DFT results

Cs4CuAuSb2 [C2/m] was studied in r²SCAN+rVV10, where its D_calc equals 5.41 g cm⁻³, its energy relative to competing phases equals 25 meV per atom and its cohesive energy per atom equals 2.60 eV/atom.